DFT results

## MoSi2-type Ti2Zn [I4/mmm], (101) surface, ending in Ti over Zn
r2SCAN results
perpendicular relaxation of the outermost titanium atoms away from the slab's central plane: -0.21 Å

## Ga10ZnLa2 [I4/mmm], (101) surface, top layer Ga, then Ga, Ga, Ga and La
r2SCAN results
perpendicular relaxation of the outermost gallium atoms away from the slab's central plane: -0.05 Å

## Sb2AsSe2 [C2/m], (100) surface, top layer Se, then Sb and As
r²SCAN+rVV10 results
perpendicular relaxation of the outermost selenium atoms away from the slab's central plane: 0.03 Å

## SrRhGeN [P4/nmm], (100) surface, ending in SrRhGeN over SrRhGeN
r2SCAN results
perpendicular relaxation of the outermost strontium atoms away from the slab's central plane: -0.25 Å
perpendicular relaxation of the outermost rhodium atoms away from the slab's central plane: 0.03 Å
perpendicular relaxation of the outermost germanium atoms away from the slab's central plane: 0.14 Å
perpendicular relaxation of the outermost nitrogen atoms away from the slab's central plane: -0.40 Å

## Y5Al3C4 [P4/mbm], (110) surface, ending in half a plane of Al over Al
r2SCAN results
perpendicular relaxation of the outermost aluminum atoms away from the slab's central plane: 0.03 Å

## tetragonal palladium difluoride, (102) surface, top layer F, then Pd
r2SCAN results
perpendicular relaxation of the outermost fluorine atoms away from the slab's central plane: -0.42 Å

## Heusler InHfAu2, (110) surface, top layer InHfAu2, then InHfAu2
r2SCAN results
perpendicular relaxation of the outermost gold atoms away from the slab's central plane: 0.03 Å
perpendicular relaxation of the outermost hafnium atoms away from the slab's central plane: -0.19 Å
perpendicular relaxation of the outermost indium atoms away from the slab's central plane: 0.29 Å

## Al2Cs2As2O7 [Imm2], (110) surface, top layer a half-occupied layer of CsO2, then As
r2SCAN results
perpendicular relaxation of the outermost cesium atoms away from the slab's central plane: 0.19 Å

## In2GeTe [I-42d], (001) surface, ending in half a plane of In over GeTe
r²SCAN+rVV10 results
perpendicular relaxation of the outermost indium atoms away from the slab's central plane: -1.31 Å

## TiCo2Si [Fm-3m], (111) surface, top layer a half-occupied layer of Ti, then Co
r2SCAN results
perpendicular relaxation of the outermost titanium atoms away from the slab's central plane: -0.11 Å

## Rb2Cu(H2P2O7)2·2H2O [P-1], (100) surface, top layer H (out of HO), then O (out of HO) and Rb
r2SCAN results
perpendicular relaxation of the outermost hydrogen atoms away from the slab's central plane: -0.95 Å

## Sn2PdRuNb2 [I-42d], (110) surface, top layer Sn2PdRuNb2, then Sn2PdRuNb2
r2SCAN results
perpendicular relaxation of the outermost niobium atoms away from the slab's central plane: -0.16 Å
perpendicular relaxation of the outermost tin atoms away from the slab's central plane: 0.22 Å
perpendicular relaxation of the outermost palladium atoms away from the slab's central plane: -0.08 Å
perpendicular relaxation of the outermost ruthenium atoms away from the slab's central plane: -0.14 Å

## TiGeSb [P4/nmm], (100) surface, top layer a half-occupied layer of TiGeSb, then TiGeSb
r2SCAN results
perpendicular relaxation of the outermost titanium atoms away from the slab's central plane: -0.18 Å
perpendicular relaxation of the outermost antimony atoms away from the slab's central plane: 0.06 Å
perpendicular relaxation of the outermost germanium atoms away from the slab's central plane: 0.01 Å

## BiBaBS4 [C2/m], (20-1) surface, top layer Ba, then S
r2SCAN results
perpendicular relaxation of the outermost barium atoms away from the slab's central plane: -0.48 Å

## RhH [Fm-3m], (111) surface, ending in half a plane of H over Rh
r2SCAN results
perpendicular relaxation of the outermost hydrogen atoms away from the slab's central plane: -0.32 Å

## Ti3Zn2O8 [C2/m], (100) surface, top layer Zn, then 4 O
r2SCAN results
perpendicular relaxation of the outermost zinc atoms away from the slab's central plane: -0.41 Å

## Pd3Ge [Cmcm], (010) surface, ending in Pd over 2 Pd
r2SCAN results
perpendicular relaxation of the outermost palladium atoms away from the slab's central plane: -0.12 Å

## AlHf2Si2 [Immm], (121) surface, top layer Hf, then Si
r2SCAN results
perpendicular relaxation of the outermost hafnium atoms away from the slab's central plane: -0.30 Å

## SiSeS [Ima2], (010) surface, top layer Se, then S
r²SCAN+rVV10 results
perpendicular relaxation of the outermost selenium atoms away from the slab's central plane: 0.00 Å

## hexagonal delafossite silver iron oxide, (10-10) surface, top layer AgO2, then 2 Fe
r²SCAN+U results
perpendicular relaxation of the outermost oxygen atoms away from the slab's central plane: -0.07 Å
perpendicular relaxation of the outermost silver atoms away from the slab's central plane: -0.04 Å

## ThOs2B2 [Fddd], (001) surface, ending in Os over ThB2
r2SCAN results
perpendicular relaxation of the outermost osmium atoms away from the slab's central plane: -0.25 Å

## Be [P63/mmc], (0001) surface, ending in Be over Be
r2SCAN results
perpendicular relaxation of the outermost beryllium atoms away from the slab's central plane: 0.08 Å

## YSi2 [P6/mmm], (10-11) surface, ending in Si over Y
r2SCAN results
perpendicular relaxation of the outermost silicon atoms away from the slab's central plane: 0.07 Å

## Ni2Fe3 [Immm], (011) surface, top layer a half-occupied layer of Fe, then Fe and Ni
r2SCAN results
perpendicular relaxation of the outermost iron atoms away from the slab's central plane: -0.16 Å

## barium metatitanate [P63/mmc], (11-20) surface, top layer a half-occupied layer of O, then O
r2SCAN results
perpendicular relaxation of the outermost oxygen atoms away from the slab's central plane: -0.23 Å

## Ga2PtCa [Cmcm], (010) surface, top layer Ca, then 2 Ga
r2SCAN results
perpendicular relaxation of the outermost calcium atoms away from the slab's central plane: -0.13 Å

## magnesium tetraborate [Cmcm], (110) surface, top layer BO, then 3 O
r2SCAN results
perpendicular relaxation of the outermost oxygen atoms away from the slab's central plane: -0.03 Å
perpendicular relaxation of the outermost boron atoms away from the slab's central plane: -0.34 Å

## antiperovskite InTb3N, (110) surface, top layer a half-occupied layer of Tb, then TbInN
r2SCAN results
perpendicular relaxation of the outermost terbium atoms away from the slab's central plane: -0.28 Å

## RuMnV2 [P4/mmm], (001) surface, top layer a half-occupied layer of Ru, then V
r2SCAN results
perpendicular relaxation of the outermost ruthenium atoms away from the slab's central plane: -0.33 Å

## Bi2CoO7S [Pbcm], (100) surface, top layer a half-occupied layer of O, then S, a half-occupied layer of O and 2 O
r²SCAN+U+rVV10 results
perpendicular relaxation of the outermost oxygen atoms away from the slab's central plane: -0.05 Å

## cubic lanthanum titanium trioxide [Pm-3m], (210) surface, top layer a half-occupied layer of TiO2, then LaO
r2SCAN results
perpendicular relaxation of the outermost titanium atoms away from the slab's central plane: -0.18 Å

## zircon-type scandium orthoarsenate, (110) surface, top layer 2 O, then ScAs
r2SCAN results
perpendicular relaxation of the outermost oxygen atoms away from the slab's central plane: 0.06 Å